Within PBEsol, Ag-doped Σ3 (111)[1-10] symmetric tilt grain boundary in bcc W (0.70 nm² per solute atom) (remark: only its sign in r2SCAN was checked against measurements) is found to have a Rice-Wang change in work of separation per solute atom, solute at its most stable site on either fracture surface (negative if embrittling) of -1.46 eV. Within RPBE, Cu substituting for Si at the coincidence interface of B20 CoSi(001) with Ta-terminated WC-type TaN(0001) (one solute atom per 1.54 nm², matched at 8:21 surface cells, rotated by 0°, TaN strained by -0.5% and -1.5%) (remark: the same calculation in r2SCAN missed its lab check; an idealized interface, with no sites tried inside the TaN; the interface was relaxed in a higher electronic state; the host has moments that may be an artifact; the conductor would break within itself first) is found to have a Δ(2γ_int) per solute atom in the Rice-Wang model, solute on the TaN fracture surface (negative = embrittling) of 1.00 eV. indium at the coincidence-lattice interface between Ru(0001) and the O-terminated (0001) face of α-quartz SiO2 (0.82 nm² of interface per solute atom, surface cell ratio 13:4, relative rotation 13.9°, residual SiO2 strain -0.9% / -0.9%) was studied in r2SCAN (remark: this method missed its lab check; an idealized interface, with no sites tried inside the SiO2; the fracture surfaces are metastable; the bare oxygen-rich face may have a lower form), where its ΔW_sep per solute atom (Rice-Wang), solute on the Ru fracture surface, negative for embrittlement equals -0.65 eV and its change in ideal work of separation per area, solute remaining on the Ru surface equals -0.13 J m-2. Within PBEsol, Cu (Si site) at the Si-term. CoSi2(111)/Si-term. 3C-SiC(111) coincidence interface (1.10 nm² of interface per solute atom, surface cell ratio 9:13, relative rotation 13.9°, residual SiC strain 1.5% / 1.5%) (remark: the same calculation in r2SCAN missed its lab check; an idealized interface, with no sites tried inside the SiC) is found to have a Δ(2γ_int) per solute atom in the Rice-Wang model, solute on the CoSi2 fracture surface (negative = embrittling) of 0.16 eV. Within PBEsol, interstitial F at the coincidence interface of Pnma NiSi(010) with Ta-terminated WC-type TaN(0001) (1.42 nm² of interface per solute atom, surface cell ratio 5:19, relative rotation 7.4°, residual TaN strain 3.5% / -3%) (remark: the same calculation in r2SCAN missed its lab check; an idealized interface, with no sites tried inside the TaN; the conductor would break within itself first) is found to have a Δ(2γ_int) per solute atom in the Rice-Wang model, solute on the TaN fracture surface (negative = embrittling) of -3.25 eV. Within PBEsol, the Zr-doped Σ19(331)[1-10] symmetric tilt GB of fcc Cu (1.11 nm² per solute atom) (remark: only its sign in r2SCAN was checked against measurements) is found to have an effect of solute on work of separation, per solute atom, Rice-Wang (positive = cohesion-enhancing, negative = embrittling), without solute rearrangement to other surface sites of 0.59 eV. As-on-Si substitution at the tetragonal-MoSi2(110)/wurtzite-AlN(000-1) coincidence interface, N-terminated on the AlN side (0.71 nm² of interface per solute atom, surface cell ratio 4:9, relative rotation 0.1°, residual AlN strain -2.8% / -3.1%) was studied in PBEsol (remark: the same calculation in r2SCAN missed its lab check; an idealized interface, with no sites tried inside the AlN; the conductor would break within itself first; the fracture surfaces are metastable; includes a transfer of charge that parted faces wouldn't have), where its Δ(2γ_int) per solute atom in the Rice-Wang model, solute on the AlN fracture surface (negative = embrittling) equals -3.62 eV. interstitial O at the Σ5 (310)[001] symmetric tilt grain boundary in NiAl with the CsCl structure (0.78 nm² per solute atom) was studied in r2SCAN (remark: not checked against measurements; the host has moments that may be an artifact), where its Rice-Wang change in work of separation per solute atom, solute at its most stable site on either fracture surface (negative if embrittling) equals -1.51 eV and its solute-induced change in work of separation, with the solute at its most stable site on either fracture surface equals -0.31 J m-2. Within RPBE, Bi-doped Σ3 (112)[1-10] symmetric tilt grain boundary in bcc Mo (0.73 nm² per solute atom) (remark: only its sign in r2SCAN was checked against measurements) is found to have a Rice-Wang change in work of separation per solute atom, solute at its most stable site on either fracture surface (negative if embrittling) of -3.90 eV. Within RPBE, interfacial Ta in the Rh(111)/SiO2(0001) coincidence interface (crystalline SiO2, α-quartz structure, O-terminated) (0.81 nm² of interface per solute atom, surface cell ratio 13:4, relative rotation 13.9°, residual SiO2 strain -1.5% / -1.5%) (remark: the same calculation in r2SCAN missed its lab check; an idealized interface, with no sites tried inside the SiO2; may depend strongly on the coverage; the fracture surfaces are metastable; the bare oxygen-rich face may have a lower form) is found to have a ΔW_sep per solute atom (Rice-Wang), solute on the Rh fracture surface, negative for embrittlement of 2.36 eV. Within PBEsol, Cu substituting for Ru at the Σ5 (210)[001] symmetric tilt grain boundary in CsCl-type RuAl (one solute atom per 1.19 nm²) (remark: not checked against measurements) is found to have an effect of solute on work of separation, per solute atom, Rice-Wang (positive = cohesion-enhancing, negative = embrittling), without solute rearrangement to other surface sites of -0.05 eV. P substituting for Si at the coincidence interface of tetragonal MoSi2(110) with N-terminated TiN(111) (0.71 nm² of interface per solute atom, surface cell ratio 4:9, relative rotation 0.1°, residual TiN strain 0.9% / 0.6%) was studied in RPBE (remark: the same calculation in r2SCAN missed its lab check; an idealized interface, with no sites tried inside the TiN; the fracture surfaces are metastable), where its Δ(2γ_int) per solute atom in the Rice-Wang model, solute on the MoSi2 fracture surface (negative = embrittling) equals -0.96 eV. the Ru(0001)/β-Si3N4(0001) CSL heterointerface containing W (1.58 nm² of interface per solute atom, surface cell ratio 25:3, relative rotation 30°, residual Si3N4 strain 2.6% / 2.6%) was studied in r2SCAN (remark: this method missed its lab check; an idealized interface, with no sites tried inside the Si3N4; the fracture surfaces are metastable; includes a transfer of charge that parted faces wouldn't have), where its Δ(2γ_int) per solute atom in the Rice-Wang model, solute on the Si3N4 fracture surface (negative = embrittling) equals 2.47 eV and its areal change in work of separation caused by the solute (negative if embrittling), solute on the Si3N4 fracture surface equals 0.25 J m-2. B at the Ir(111)/TaN(0001) coincidence interface with N-terminated WC-type TaN (1.02 nm² of interface per solute atom, surface cell ratio 16:13, relative rotation 13.9°, residual TaN strain 2.7% / 2.7%) was studied in r2SCAN (remark: this method missed its lab check; an idealized interface, with no sites tried inside the TaN; the fracture surfaces are metastable), where its Δ(2γ_int) per solute atom in the Rice-Wang model, solute on the TaN fracture surface (negative = embrittling) equals -0.28 eV and its areal change in work of separation caused by the solute (negative if embrittling), solute on the TaN fracture surface equals -0.04 J m-2. Within PBEsol, Cu substituting for Co at the coincidence interface of Si-terminated CoSi2(111) with Ru(0001) (one solute atom per 0.86 nm², matched at 7:13 surface cells, rotated by 5.2°, Ru strained by 2% and 2%) (remark: the same calculation in r2SCAN missed its lab check; an idealized interface, with no sites tried inside the Ru; the conductor would break within itself first) is found to have a Δ(2γ_int) per solute atom in the Rice-Wang model, solute on the CoSi2 fracture surface (negative = embrittling) of -0.30 eV. B at the coincidence interface of Ir(111) with TiN(001) (one solute atom per 1.02 nm², matched at 16:11 surface cells, rotated by 4.3°, TiN strained by 3.6% and 0.3%) was studied in RPBE (remark: the same calculation in r2SCAN missed its lab check; an idealized interface, with no sites tried inside the TiN), where its Δ(2γ_int) per solute atom in the Rice-Wang model, solute on the TiN fracture surface (negative = embrittling) equals 3.10 eV.